[DFT-r2SCAN] TiWN (No. 8): volume = 12.1 Å3/atom